Calculated properties

1. VSnGe (P3212): DFT-PBEsol net moment 0.1 μB per atom
2. WHg2TlF6(010) surface (Immm), film 7.8 angstroms in thickness: OFR2 (remark: doubtful: it includes the strain energy of another functional's geometry) surface energy 0.1 J/m²
3. PdNi2Au3Sn6(10-10) surface (P-3m1), film 3.6 angstroms in thickness: HSEsol (remark: doubtful) work function 4.5 eV
4. KRhTe2 (P-3m1), Ir_Rh, 1 in every 9 substituted: optB86b-vdW (remark: doubtful: it includes the strain energy of another functional's geometry) substitution energy 0.4 eV
5. AgCuS6 (C2/m), sheet, 2 layers: HISS density of states within about 0.2 eV of the Fermi level 0.258 states/eV per atom
6. BaAgI3 (C2/m), Vac_Ba^0, 30-atom supercell, referenced to the pure elements: SOGGA (remark: doubtful: it includes the strain energy of another functional's geometry) defect formation energy 6.5 eV
7. CsTlTeSe2(010) surface (C2/m), film 10.7 angstroms in thickness: PBEsol+D3(BJ) ionization potential 3.7 eV
8. BaSeS (Cc): optB88-vdW volume 32 Å³ per atom
9. SrCuSn2 (Cmcm): DFT-PBEsol density of states within about 0.2 eV of the Fermi level 0.337 states/eV per atom
10. HfTiCu(110) surface (I4mm), film 10.7 angstroms in thickness: PET-OMat-S (machine-learned potential) surface energy 1.8 J/m²
11. vacancy-ordered double perovskite rubidium hafnium chloride(111) surface, film 11.7 angstroms in thickness: hybrid DFT (HSE06) electron affinity 2.2 eV
12. benitoite-type BaSi4O9, Mn_Si (6-fold site), 1 in every 8 substituted: DFT (r2SCAN) lattice constant a 6.546 Å, lattice constant c 9.506 Å, mean distance from the doped site to its 6 nearest neighbours 1.880 Å, change in volume per atom 2.474 %